{"formula": "Dy8Rh5C12", "sg": "C2/m", "xc": "DFT-r2SCAN", "ωp [eV]": 2.32, "vF,rms [×10⁵ m/s]": 3.96, "ρ0λ product [×10⁻¹⁶ Ω m²]": 38.5, "minimum plasma frequency [eV]": 1.64, "plasma frequency along the direction where it is highest [eV]": 2.83, "electrical resistivity times electron mean free path (ρ·λ) for transport along the best axis [×10⁻¹⁶ Ω m²]": 27.5}